Compound & Symmetry & Case & Functional & Remark & Result \\
\hline
V2Re2STe7 & No. 156 & - & DFT (LDA) & - & N(E) within ~0.4 eV of EF 0.782 states/eV per atom; spin polarisation near the Fermi level -5.64 %; largest on-site spin moment 0.608 μ_B \\
4Hc-TaSe2 & - & sheared by +4.5% between the [11-20] and [0001] axes & optB88-vdW & - & N(E) within ~0.4 eV of EF 0.689 states/eV per atom \\
Fe2Ga2O5 & No. 164 & non-spin-polarized & r2SCAN+rVV10 & - & N(E) within ~0.4 eV of EF 0.910 states/eV per atom; energy relative to the ferromagnetically initialized state 1314 meV per Fe atom \\
CuAl2O4 & No. 227 & pressurized to 9 GPa & DFT (r2SCAN) & - & N(E) within ~0.4 eV of EF 0.416 states/eV per atom; spin polarisation near the Fermi level -96.54 %; largest on-site spin moment 0.672 μ_B \\
NiZn2O4 & No. 74 & - & DFT-PBEsol & doubtful: the average over energy may be far from the value at the Fermi level itself, and can even change the other way & N(E) within ~0.4 eV of EF 0.379 states/eV per atom \\
Mn4Ru8SbAs3 & No. 221 & under uniaxial strain of -2.25% in the [001] direction & vdW-DF & - & N(E) within ~0.4 eV of EF 0.600 states/eV per atom; spin polarisation near the Fermi level 76.91 %; largest on-site spin moment 3.355 μ_B \\
Ge7Si4C3 & No. 160 & - & v2-sregTM & - & N(E) within ~0.4 eV of EF 0.096 states/eV per atom \\
Ti8SiGeC4S2 & No. 44 & - & vdW-DF3-opt2 & - & N(E) within ~0.4 eV of EF 0.380 states/eV per atom \\
HT-TiPtGe & Pnma & -2.25% biaxial strain in the (001) plane & DFT-PBEsol & doubtful: the average over energy may be far from the value at the Fermi level itself, and can even change the other way & N(E) within ~0.4 eV of EF 0.444 states/eV per atom \\
VRu5ZrN7 & No. 160 & - & DFT-PBEsol & - & N(E) within ~0.4 eV of EF 0.590 states/eV per atom; spin polarisation near the Fermi level 13.83 %; largest on-site spin moment 0.607 μ_B \\
ZrCoSi & No. 62 & (010) in-plane biaxial strain of +1.2% & hybrid DFT (HSE06) & - & N(E) within ~0.4 eV of EF 0.464 states/eV per atom; E(ε) − E(0) 4.281 meV/atom; average in-plane stress (tensile positive) 3.832 GPa \\
NiPd & Pmma & at 9 GPa & DFT (r2SCAN) & - & N(E) within ~0.4 eV of EF 1.023 states/eV per atom; spin polarisation near the Fermi level -74.60 %; largest on-site spin moment 0.985 μ_B \\